First-principles data

Within r2SCAN, a Si dangling bond (backed by two Si and one Ge, a centre of the Pb family) near the interface of SiO2 on Si0.5Ge0.5(001) strained to the silicon lattice (0.9 Å into the Si0.5Ge0.5 from interface 1, total charge 0, reaction: Si• + HF → Si-F + H) (remark: one path at one site in one model; the released atom ends up bonded, not free; an end point may not be fully relaxed; the path dips below its end; not checked against measurements) is found to have a FS energy referenced to the separated reactants, neutral dangling bond and gas-phase HF of -0.38 eV.